crystal & symmetry & system & theory & QTAIM charge of the Pd atom with the defect in the +2 charge state [e] & QTAIM charge of the Pd atom with the defect in the +1 charge state [e] & QTAIM charge of the Pd atom with the defect in the 0 charge state [e] \\
\hline
wurtzite CdS & No. 186 & palladium at an interstitial site (Pd_i) & r²SCAN+rVV10 & 0.52 & 0.12 & -0.11 \\